Simulation summary

RuWO4 in I41md
functional: DFT-r2SCAN
lowest ω_opt(Γ) (< 0 if imaginary): 138.9 cm^-1

Ir2Rh2Cu in Cm, 20 GPa
functional: DFT-PBEsol
lowest ω_opt(Γ) (< 0 if imaginary): 161.9 cm^-1

ruarsite (RuAsS)
functional: DFT-PBEsol
lowest ω_opt(Γ) (< 0 if imaginary): 138.5 cm^-1

MnRhPtSn in F-43m
functional: DFT-r2SCAN
lowest ω_opt(Γ) (< 0 if imaginary): 96.43 cm^-1

Ge4Si3C in P3m1
functional: DFT-PBEsol
lowest ω_opt(Γ) (< 0 if imaginary): 60.76 cm^-1

In3Al2NP4 in R3m
functional: PET-OMAD-S (machine-learned potential)
lowest ω_opt(Γ) (< 0 if imaginary): 36.59 cm^-1

Ag2In2TeSe3 in C2
functional: DFT-PBEsol
lowest ω_opt(Γ) (< 0 if imaginary): 26.63 cm^-1

SrAlN in P4/nmm
functional: DFT-HSE06
lowest ω_opt(Γ) (< 0 if imaginary): 96.90 cm^-1